Simulation summary

Mo (molybdenum) (Im-3m, No. 229), large monolayer-high island on the (110) surface, reconstruction neglected, 2D equilibrium crystal shape at 0 K from ledges along [1-10], [1-11] and [001] by LDA on rescaled PBEsol geometries (remark: the same calculation in r2SCAN+rVV10 missed its lab check) → ratio of maximum to minimum island width 1.34, proportion of the island's total edge length in steps running along [1-10] 8 %, proportion of the island's total edge length in steps running along [1-11] 76 %, proportion of the island's total edge length in steps running along [001] 16 %
ZnSe:Cu (F-43m, [Cu] = 1.4×10²¹ cm⁻³, 6.25% of the Zn sublattice), neutral dopants on a regular lattice, r2SCAN cell of the dopant-free crystal, SOC off by HSE06 on r²SCAN geometries (remark: not checked against measurements; unreliable, as the coarse k-mesh may polarize the carriers falsely) → valence-band-edge spin splitting ΔEv (minority − majority) 0.256 eV, CBM spin splitting (minority − majority) 0.007 eV